DFT results

Li₄ZnGa₂ (Cmcm, #63), (130) facet by DFT-r2SCAN => surface formation energy 0.7 J m⁻²
Li₂EuHfF₈ (I-4, #82), (101) facet by DFT-r2SCAN (remark: may be polar) => surface formation energy 0.6 J m⁻²
La2NiP2 (P63/mmc), (30-38) surface, no spin by DFT-r2SCAN => surface formation energy 1.1 J m⁻²
Ca₂Hg₉Zn₈ (R-3m, #166), (10-14) facet by DFT-r2SCAN => surface formation energy 0.5 J m⁻²
ScInGa₂S₆ (P3₁, #144), (10-10) facet by DFT-r2SCAN => surface formation energy 0.5 J m⁻²
WC-type chromium monocarbide, (11-21) facet, treated as non-magnetic by DFT-r2SCAN => surface formation energy 3.4 J m⁻²
Sc₂SnS₅ (C2/m, #12), (101) facet by DFT-r2SCAN => surface formation energy 0.4 J m⁻²
Fe₃Co₄Ga (Im-3m, #229), (321) facet by DFT-r2SCAN => surface formation energy 2.8 J m⁻²
MgAl₂SiN₄ (Pmn2₁, #31), (230) facet by DFT-r2SCAN => surface formation energy 2.2 J m⁻²
CdZnS₂ (Pna2₁, #33), (320) facet by r2SCAN+rVV10 => surface formation energy 0.6 J m⁻²
Al₃Te₅ (Pnnm, #58), (001) facet by DFT-r2SCAN => surface formation energy 0.3 J m⁻²
GaGeCN (R3m), (11-23) surface by DFT-r2SCAN (remark: may be polar) => surface formation energy 2.5 J m⁻²
Cr₅C₄N (Amm2, #38), (031) facet, treated as non-magnetic by DFT-r2SCAN => surface formation energy 3.6 J m⁻²
HfTiN₂ (P4/mmm, #123), (001) facet by DFT-r2SCAN => surface formation energy 1.6 J m⁻²
YI2 (I4/mmm), (001) surface by r2SCAN+rVV10 => surface formation energy 0.1 J m⁻²
Ga₂OCl₄ (P-1, #2), (1-31) facet by r2SCAN+rVV10 => surface formation energy 0.1 J m⁻²
Y₄AsSe₃ (P6₃/mmc, #194), (20-21) facet by DFT-PBEsol => surface formation energy 0.9 J m⁻²
ReOs₃ (P6₃/mmc, #194), (10-10) facet by DFT-r2SCAN => surface formation energy 3.5 J m⁻²
CaMg₃Cu₂₀CdZn₁₅ (R3m, #160), (01-12) facet by DFT-r2SCAN => surface formation energy 1.2 J m⁻²
Zn₂GeO₄ (zinc orthogermanate) (I-42d, #122), (101) facet by DFT-r2SCAN => surface formation energy 1.1 J m⁻²
Sc₂Hg₂O (Fd-3m, #227), (331) facet by r2SCAN+rVV10 => surface formation energy 1.1 J m⁻²
Zn₂SnAs₂Se (I-4m2, #119), (114) facet by DFT-r2SCAN => surface formation energy 0.7 J m⁻²
Rb₂SnCl₂F₂ (Pnma, #62), (010) facet by r2SCAN+rVV10 => surface formation energy 0.2 J m⁻²
(SF₃)(BF₄) (trifluorosulfonium tetrafluoroborate) (P2₁/m, #11), (001) facet by r2SCAN+rVV10 => surface formation energy 0.1 J m⁻²